Computed values

| compound | system | functional | remark | harmonic frequency [cm⁻¹] | harmonic vibrational frequency upon H-to-D isotopic substitution [cm⁻¹] |
|---|---|---|---|---|---|
| α-cristobalite SiO2(101) with 4.9 single silanols per nm² | band of the Si-O stretch of O bonded to Hf and Si (mixed with the Hf-O stretch of O bonded to Hf and Si; one mode per cell) at the reacting site after the step Hf-O-H* + Hf(NMe2)4 → Hf-O-Hf(NMe2)3* + HNMe2 (earlier: HfCl4 binds at O-H and loses Cl as HCl, then H2O replaces the grafted group's Cl with OH, releasing HCl (three times)), 1.6 nm² cell | r²SCAN+rVV10 | such values missed their lab check in r2SCAN+rVV10; the product may have lower forms | 1048 | 1042 |